HISS run on 4H-SiC (P6_3mc, No. 186), fluorine–chlorine defect pair (F(i)–Cl(C)), on the hexagonal site of C, net spin 1 μB at charge +1 and 0 μB at charge 0 (remark: such values missed their lab check) finished: relaxation energy (charge +1, from the geometry of charge 0) = 0.54 eV, Huang Rhys factor (charge +1, from the geometry of charge 0) = 8.4, effective phonon energy (charge +1, along the +1/0 configuration coordinate) = 59 meV, relaxation energy (charge 0, from the geometry of charge +1) = 0.36 eV, Huang Rhys factor (charge 0, from the geometry of charge +1) = 5.5, effective phonon energy (charge 0, along the +1/0 configuration coordinate) = 58 meV
PBEsol ΔSCF on r2SCAN+rVV10 geometries run on bare anatase TiO2(101), C atom (bonded to O and 2 C) of intact adsorbed acetone, coverage 0.86 per nm² (remark: not checked against measurements; less sure, as electrons probably drifted into a level that the hole pulls down) finished: core-level C 1s binding-energy shift (relative to C bonded to O and 2 C in gaseous acetone) = -0.06 eV
HSE06 (partly with r2SCAN force constants) + T-matrix run on zinc blende AlP (F-43m, No. 216), interstitial zinc atom, charge +2 (remark: not checked against measurements; the defect's scattering is probably a little low; a charged defect's resonance can depend on the cell's size) finished: lowest resonant phonon-scattering frequency (sharp or broad, from the scattering phase shifts) = 3.1 THz
HSE06 ΔSCF on r2SCAN geometries run on a-InGaO (In:Ga = 1:2), metal atom (of those within 4 Å) whose 1s level changes most at interstitial H (charge +1) (remark: not checked against measurements; a learned potential made the glass; without the cell's charged background, about 0.2 eV higher per unit of positive charge; some sites include a lasting rearrangement of the glass) finished: core-level Ga 2p binding-energy shift (relative to its element's mean in the defect-free film, mean over 21 sites where that is Ga) = 0.24 eV, core-level Ga 2p binding-energy shift (relative to its element's mean in the defect-free film, lowest of 21 sites where that is Ga) = -0.17 eV, core-level Ga 2p binding-energy shift (relative to its element's mean in the defect-free film, highest of 21 sites where that is Ga) = 0.67 eV, core-level Ga 2p binding-energy shift (relative to its element's mean in the defect-free film, mean over the 11 sites where it's bonded to 4 O) = 0.35 eV, core-level Ga 2p binding-energy shift (relative to its element's mean in the defect-free film, mean over the 10 sites where it's bonded to 5 O) = 0.12 eV